Simulation summary

When the band of the antisymmetric Al-N stretch of NH bonded to three Al (one mode per cell) at the reacting site before the step O-H* + HfCl4 → O-HfCl3* + HCl on (10-10) surface of AlN with one OH group bonded to each outermost aluminum and one hydrogen atom to each outermost nitrogen (simulation cell of 0.9 nm²) is calculated with HSE06-D3(BJ) (remark: less sure, as it couples to atoms that were held), the ω_harm is 661 cm⁻¹.

We ran GGA-PBEsol on the band of the symmetric Hf-N stretch of N bonded to two C and Hf (mixed with the rock of CH3 bonded to N; symmetric N-C stretch of CH3 bonded to N; one mode per cell) at the reacting site after the step O-H* + Hf(NMe2)4 → O-Hf(NMe2)3* + HNMe2 on β-Si3N4(0001) with 6.0 OH and 6.0 NH per nm² (1.5 nm² cell) (remark: such values missed their lab check in r2SCAN+rVV10; the product may have lower forms; less sure, as it couples to atoms that were held) and found that its ω_harm is 526 cm⁻¹.

We ran GGA-PBEsol on the band of the Ru-Ti stretch of Ti bonded to three Cl and Ru (mixed with the Ti-Cl stretch of Cl bonded to two Ru and Ti; one mode per cell) at the reacting site after the step TiCl4 → TiCl3* + Cl* on pristine Ru(0001) slab (simulation cell of 1.0 nm²) (remark: such values missed their lab check in r2SCAN+rVV10; the product may have lower forms) and found that its ω_harm is 311 cm⁻¹.

We ran r2SCAN+rVV10 on the band of the rock of CH3 bonded to Si (mixed with the antisymmetric Si-C stretch of CH3 bonded to Si; the 2nd highest in wavenumber of 3 such; 2 modes per cell) at the reacting site before the step O-SiMe3* + BCl3 → O-BCl2* + SiMe3Cl (earlier: SiMe3(NMe2) binds at O-H and loses NMe2 as HNMe2) on low-cristobalite SiO₂(101) (single-silanol coverage: 4.9 nm⁻²) (simulation cell of 1.6 nm²) (remark: such values missed their lab check in r2SCAN+rVV10) and found that its intensity-weighted harmonic frequency ΣI_iω_i/ΣI_i is 763 cm⁻¹ and its harmonic band position after H → D exchange is 621 cm⁻¹.

We ran r²SCAN on N on O's site next to a vacancy of Y in cubic Y2O3 (Ia-3) (charge +4, C1 symmetry, local vibrational mode: the 6th highest of 6, mostly of atoms other than the defect's N) (remark: its lab check passed, but had no case like this) and found that its harmonic vibrational wavenumber is 711 cm⁻¹ and its harmonic frequency ω with nitrogen-15 substituted for the defect's nitrogen-14 atom is 709 cm⁻¹.

We ran r²SCAN on the boron–manganese complex (B_Si–Mnᵢ) in diamond cubic Si (Fd-3m, #227) (charge 0, Cs but nearly C3v symmetry, local vibrational mode: the 2nd highest of 3) (remark: less sure, as it changed much in a smaller cell) and found that its harmonic vibrational wavenumber is 534 cm⁻¹, its harmonic wavenumber ν̃ after ¹¹B → ¹⁰B isotope substitution of the defect boron atom is 552 cm⁻¹ and its harmonic LVM frequency ω with one ³⁰Si instead of ²⁸Si at a distance of 2.13 Å from the defect B atom is 532 cm⁻¹.

When the band of the antisymmetric Hf-O stretch of O bonded to two Al and Hf (mixed with the Al-O stretch of O bonded to two Al and Hf; one mode per cell) at the reacting site after the step O-H* + O-Hf(OH)3* → (O)2Hf(OH)2* + H2O (earlier: HfCl4 binds at O-H and loses Cl as HCl, then H2O replaces the grafted group's Cl with OH, releasing HCl (three times)) on hydroxylated α-Al2O3(0001), with 15.3 bridging OH per nm² (1.4 nm² cell) is calculated with r2SCAN+rVV10 (remark: such values missed their lab check in r2SCAN+rVV10; the product may have lower forms; less sure, as it couples to atoms that were held), the ω_harm is 750 cm⁻¹ and the harmonic band position after H → D exchange is 749 cm⁻¹.

When the nitrogen–zinc complex (N_O–Zn_In) in bixbyite In₂O₃ (charge +4, C1 symmetry, local vibrational mode: the 3rd highest of 4 found about its light atoms) is calculated with PBEsol at r2SCAN's lattice (remark: its lab check passed, but had no case like this; the defect has a further local mode, which wasn't calculated), the harmonic vibrational wavenumber is 781 cm⁻¹.

When Cu on Zn's site next to N on O's site in wurtzite ZnO (P63mc) (charge 0, Cs symmetry, local vibrational mode: the only one, mainly a stretch of Cu-N) is calculated with r²SCAN (remark: its lab check passed, but had no case like this; may lie within the host's longitudinal optical band), the harmonic vibrational wavenumber is 607 cm⁻¹ and the harmonic frequency ω with nitrogen-15 substituted for the defect's nitrogen-14 atom is 590 cm⁻¹.

We ran GGA-PBEsol on the band of the bend of OH bonded to two Hf (the 3rd highest in wavenumber of 4 such; 2 modes per cell) at the reacting site before the step O-H* + (O)2HfCl2* → (O)3HfCl* + HCl (earlier: HfCl4 binds at O-H and loses Cl as HCl, then the grafted group loses Cl as HCl to another O-H; one surface proton had also moved) on hydroxylated monoclinic HfO2(001), with 7.6 bridging OH per nm² (1.1 nm² cell) (remark: such values missed their lab check in r2SCAN+rVV10) and found that its intensity-weighted harmonic frequency ΣI_iω_i/ΣI_i is 722 cm⁻¹.

We ran HSE06 at r2SCAN's lattice on the nitrogen–zinc complex (N_O–Zn_Sn) in tetragonal rutile SnO₂ (charge +3, C1 symmetry, local vibrational mode: the 3rd highest of 3) (remark: its lab check passed, but had no case like this; may lie within the host's longitudinal optical band) and found that its harmonic vibrational wavenumber is 843 cm⁻¹.

When aluminum on the lanthanum site (Al_La) in A-La₂O₃ (charge +1, C1 but nearly Cs symmetry, local vibrational mode: the 4th highest of 4) is calculated with r²SCAN (remark: its lab check passed, but had no case like this), the harmonic vibrational wavenumber is 611 cm⁻¹.

When the band of the symmetric Zn-O stretch of O bonded to Al and three Zn (mixed with the motion of the slab's own bonds; one mode per cell) at the reacting site before the step AlMe2* → AlMe* + Me* (earlier: AlMe3 monomer dissociates at its bond to Me) on bare amorphous-InGaZnO₄ surface (simulation cell of 1.2 nm²) is calculated with GGA-PBEsol (remark: such values missed their lab check in r2SCAN+rVV10; one small patch, and a learned potential made the glass; less sure, as it couples to atoms that were held), the ω_harm is 503 cm⁻¹.

We ran r²SCAN on Te on P's site next to interstitial H in zinc-blende GaP (F-43m) (charge 0, C3v symmetry, local vibrational mode: the highest of 2, mainly a stretch of Ga-H) (remark: the cell may be too small) and found that its harmonic vibrational wavenumber is 1679 cm⁻¹, its harmonic frequency calculated in the 64-atom host supercell with one k-point is 1660 cm⁻¹ and its wavenumber ν̃ in the harmonic approximation for ²H on the defect's H site is 1193 cm⁻¹.

When the band of the symmetric Mo-F stretch of F bonded to three Mo (one mode per cell) at the reacting site before the step F* + SiMe3* → SiMe3F (earlier: SiMe3F dissociates at its bond to F) on pristine Mo(110) slab (simulation cell of 1.1 nm²) is calculated with r2SCAN+rVV10 (remark: such values missed their lab check in r2SCAN+rVV10), the ω_harm is 401 cm⁻¹ and the harmonic band position after H → D exchange is 401 cm⁻¹.

When the band of the umbrella of CH3 bonded to Si (3 modes per cell) at the reacting site after the step SiMe3(NMe2) → SiMe3* + NMe2* on clean InP(110) (simulation cell of 1.5 nm²) is calculated with r2SCAN+rVV10 (remark: the product may have lower forms), the intensity-weighted harmonic frequency ΣI_iω_i/ΣI_i is 1238 cm⁻¹ and the harmonic band position after H → D exchange is 978 cm⁻¹.

When the band of the umbrella of CH3 bonded to N (mixed with the antisymmetric deformation of CH3 bonded to Si; 2 modes per cell) at the reacting site after the step SiMe3(NMe2) → SiMe3* + NMe2* on pristine Cu(110) slab (simulation cell of 1.1 nm²) is calculated with GGA-PBEsol (remark: such values missed their lab check in r2SCAN+rVV10; the product may have lower forms), the intensity-weighted harmonic frequency ΣI_iω_i/ΣI_i is 1357 cm⁻¹.

We ran RPBE at r2SCAN's lattice on the magnesium–vacancy complex (Mg_Si–v_C) in 4H-SiC (P6₃mc, #186) (4H polytype, charge 0, Cs symmetry, local vibrational mode: the highest of 3, mostly of atoms other than the defect's Mg, in a phonon gap) (remark: its lab check passed, but had no case like this) and found that its harmonic vibrational wavenumber is 688 cm⁻¹.

We ran r2SCAN+rVV10 on the band of the bend of SH bonded to Hf and Zn (the 2nd highest in wavenumber of 4 such; one mode per cell) at the reacting site after the step S-H* + HfCl4 → S-HfCl3* + HCl on mixed adlayer of H₂S, SH and H on sphalerite-structure ZnS(110), formed by adsorbing one molecule per top-layer Zn and dissociating a third of the molecules (simulation cell of 1.2 nm²) (remark: the product may have lower forms) and found that its ω_harm is 618 cm⁻¹ and its harmonic band position after H → D exchange is 453 cm⁻¹.

We ran r2SCAN+rVV10 on the band of the antisymmetric B-H stretch of BH2 bonded to Ge (one mode per cell) at the reacting site after the step BH3(g) → BH2* + H* (at two bonded surface atoms (bare Ge and bare Ge)) on otherwise hydrogen-terminated Ge(110) surface (simulation cell of 1.4 nm²) (remark: the product may have lower forms) and found that its ω_harm is 2677 cm⁻¹, its anharmonic wavenumber estimated from a Morse potential is 2577 cm⁻¹ and its harmonic band position after H → D exchange is 2003 cm⁻¹.